Calculated properties

Crystal & Symmetry & System & Theory & Remark & Substitution energy [eV] \\
\hline
Ti₅Ge₃ & P6₃/mcm & Cu_{Ge}, site fraction 1/12 & PBEsol & - & 2.08 \\
FeY₄Ge₈ & Pmm2 & Ga_{Ge} (site 1 of 8), site fraction 1/16 & PBEsol & - & 0.16 \\
YMn2B2 & I4/mmm & Ga substituting for B, 1 in 10 & r2SCAN+rVV10 & - & 0.62 \\
Bi₃Pt₂Te & P3̄ & Pd_{Pt} (next to 6 Bi), site fraction 1/12 & r2SCAN+SOC & - & 0.30 \\
Al₃Ni₂La & P6/mmm & Y_{La}, site fraction 1/9 & PBEsol & - & -0.28 \\
Ag2CuAsS4 & I-4 & Pb substituting for Ag (site 1 of 2), 1 in 8 & HSE06 & doubtful: it includes the strain energy of another functional's geometry & 1.28 \\
SnNb₄C₂P & P6̄m2 & In_{Sn}, site fraction 1/4 & MS1 & doubtful: it includes the strain energy of another functional's geometry & 0.02 \\
Al₄Cu₄Mo₃ & Cm & Co_{Cu} (site 4 of 4), site fraction 1/12 & PBEsol & - & -0.21 \\
BeH2O2 & P212121 & As substituting for O (site 2 of 2), 1 in 16 & MS-B86bl & doubtful: it includes the strain energy of another functional's geometry & 6.30 \\
Al₂Ga₅As₇ & Imm2 & Si_{Ga} (site 3 of 3), site fraction 1/10 & LDA & doubtful: it includes the strain energy of another functional's geometry & 1.35 \\
ZrNi2Si2 & I4/mmm & Fe substituting for Ni, 1 in 10 & PBEsol & - & 0.46 \\
Au5In & P4/mmm & Zn substituting for Au (next to 9 Au and 1 In), 1 in 20 & mBEEF & doubtful: it includes the strain energy of another functional's geometry & -0.31 \\
TiS3 & P21/m & Fe substituting for Ti, 1 in 8 & MACE-MPA-0 (machine-learned potential) & doubtful: it includes the strain energy of another functional's geometry & 4.03 \\
Al₈CuRh₂ & C2/m & Ge_{Al} (13-fold site), site fraction 1/24 & OFR2 & doubtful: it includes the strain energy of another functional's geometry & 0.48 \\
thortveitite-type scandium disilicate & - & Zn_{Si}, site fraction 1/8 & PBEsol & - & 8.92 \\
SnV₂TaS₈ & P2/m & In_{V} (site 2 of 2), site fraction 1/4 & MACE-MPA-0 (machine-learned potential) & doubtful: it includes the strain energy of another functional's geometry & 1.35 \\
AuLaGe & P6̄m2 & In_{Ge}, site fraction 1/12 & r2SCAN+SOC & doubtful: it includes the strain energy of another functional's geometry & 0.69 \\
TaN (tantalum nitride) & I4₁md & S_{N}, site fraction 1/18 & PBEsol & - & 2.86 \\
scheelite-type scandium vanadate & - & Ru_{Sc}, site fraction 1/10 & PBEsol & - & 8.78 \\
Sc₆P₂As₃Sb & P1̄ & Si_{As} (site 1 of 2), site fraction 1/9 & r2SCAN & - & 2.30 \\
AgSe₂NbO₇ & Cmcm & Ga_{Se}, site fraction 1/8 & PET-OMat-S+D3(BJ) (machine-learned potential) & - & -0.93 \\
AuIrTi₄ & P4/mmm & Pt_{Ir}, site fraction 1/4 & HSE06 & - & 0.30 \\
güggenite (Cu₂MgO₃) & - & P_{Mg}, site fraction 1/8 & r2SCAN+D3(BJ)-ATM & doubtful: it includes the strain energy of another functional's geometry & 3.05 \\
MgRb₃H₅ & I4/mcm & In_{Mg}, site fraction 1/4 & r2SCAN & - & 2.46 \\
rhombohedral bismuth ferrite & - & Au_{Fe}, site fraction 1/8 & HSE06 & - & 6.26 \\
Ag3Cu2 & R-3m & Fe substituting for Cu (next to 3 Ag and 9 Cu), 1 in 16 & r2SCAN+rVV10 & doubtful: it includes the strain energy of another functional's geometry & 0.68 \\
Y8Ge5Te & I-4 & Si substituting for Ge (site 1 of 2), 1 in 10 & MS-PBEl & doubtful: it includes the strain energy of another functional's geometry & 0.40 \\
beta-aluminum titanate & - & Se_{Al}, site fraction 1/12 & r2SCAN+rVV10 & - & 9.73 \\
Cr3C2 & Cmcm & Mn substituting for Cr (site 1 of 2), 1 in 18 & HSE06 & doubtful: it includes the strain energy of another functional's geometry & 1.00 \\
NiPdF₆ & R3̄ & Pt_{Ni}, site fraction 1/4 & LDA & doubtful: it includes the strain energy of another functional's geometry & 2.00 \\
ZnS (zinc sulfide) & P3m1 & Hf_{Zn} (site 2 of 8), site fraction 1/24 & r2SCAN & - & 1.68 \\
ZnY₄Se₃ & Pm3̄m & Hg_{Zn}, site fraction 1/4 & vdW-DF-cx & doubtful: it includes the strain energy of another functional's geometry & -0.79 \\